Relaxed structures from a DFT study of the reaction TiCpCl3* → Ti(cyclo[CCHCHCHCH])Cl3* + H* on Al-terminated Al3Ti(110) precovered with 17.1 H per nm²

They can include metastable forms and reference structures, such as a clean host or a free molecule. Learned potentials proposed many of the starting structures, and made any amorphous part.

A slab (Al66H24Ti18), relaxed in rev-vdW-DF2 with the first 48 atoms held:
108
Lattice="10.842 0 0 -2.7105 12.9145 0 0 0 27.5" pbc="T T F"
Al 1.355 2.152 6
Al 4.066 2.152 6
Al 6.776 2.152 6
Al 9.487 2.152 6
Al -1.355 6.457 6
Al 1.355 6.457 6
Al 4.066 6.457 6
Al 6.776 6.457 6
Al -1.355 10.762 6
Al 1.355 10.762 6
Al 4.066 10.762 6
Al 6.776 10.762 6
Al 0 0 7.355
Ti 2.711 0 7.355
Al 5.421 0 7.355
Ti 8.132 0 7.355
Ti 0 4.305 7.355
Al 2.71 4.305 7.355
Ti 5.421 4.305 7.355
Al 8.132 4.305 7.355
Al 0 8.61 7.355
Ti 2.711 8.61 7.355
Al 5.421 8.61 7.355
Ti 8.131 8.61 7.355
Al 1.355 2.152 8.71
Al 4.066 2.152 8.71
Al 6.776 2.152 8.71
Al 9.487 2.152 8.71
Al -1.355 6.457 8.71
Al 1.355 6.457 8.71
Al 4.066 6.457 8.71
Al 6.776 6.457 8.71
Al -1.355 10.762 8.71
Al 1.355 10.762 8.71
Al 4.066 10.762 8.71
Al 6.776 10.762 8.71
Ti 0 0 10.066
Al 2.711 0 10.066
Ti 5.421 0 10.066
Al 8.132 0 10.066
Al 0 4.305 10.066
Ti 2.71 4.305 10.066
Al 5.421 4.305 10.066
Ti 8.132 4.305 10.066
Ti 0 8.61 10.066
Al 2.711 8.61 10.066
Ti 5.421 8.61 10.066
Al 8.131 8.61 10.066
Al 1.36 2.14 11.432
Al 9.496 2.121 11.428
Al 4.065 2.163 11.424
Al 6.79 2.189 11.445
Al 1.322 6.471 11.398
Al 4.07 6.467 11.396
Al 6.787 6.471 11.381
Al 1.337 10.734 11.438
Al 4.07 10.735 11.422
Al -1.372 10.797 11.425
Al 6.761 10.76 11.443
Al -1.357 6.468 11.46
Al 10.837 0.006 12.63
Al 5.431 0.088 12.646
Al 8.108 4.441 12.695
Al 0.034 8.524 12.711
Ti 2.732 0.005 12.816
Al 2.66 4.497 12.767
Al 5.413 8.486 12.81
Ti 2.709 8.633 12.81
Ti 5.4 12.907 12.823
Ti -0.022 4.287 12.857
Ti 8.145 8.656 12.886
Ti 5.382 4.317 12.957
H 9.459 3.575 13.92
H -1.273 9.319 13.915
H 1.461 12.46 13.911
H 3.983 12.468 13.934
H 3.945 3.734 14.023
Al 3.952 6.552 14.035
H 1.163 3.563 14.096
Al 1.329 6.541 14.119
Al 6.88 6.489 14.059
Al 3.975 1.967 14.234
Al 6.721 2.144 14.183
Al -1.324 6.414 14.226
Al 1.43 10.543 14.211
Al 4.094 10.594 14.183
Al 6.792 11.018 14.213
Al 1.342 1.825 14.251
Al 9.375 1.81 14.262
Al -1.241 11.109 14.258
H 7.317 9.382 14.355
H 6.131 3.732 14.515
H -0.099 5.05 14.487
H 5.352 5.479 14.545
H 8.314 7.823 14.458
H 2.606 9.101 14.543
H 8.648 0.083 14.587
H -0.509 12.886 14.582
H 8.111 5.849 15.226
H -0.018 7.08 15.235
H 2.762 11.209 15.216
H -0.066 1.621 15.349
H 5.34 1.586 15.266
H 8.06 2.457 15.327
H 0.11 10.441 15.347
H 5.415 10.425 15.316
H 8.225 11.359 15.322
H 2.655 2.376 15.39
